DFT results

Within r²SCAN+rVV10, Pb substituting for Sb (3-fold site) in YSb4Te7 (P-3m1) (1 in 12) is found to have a N(E) within ~0.4 eV of E<sub>F</sub> of 0.341 states/eV per atom.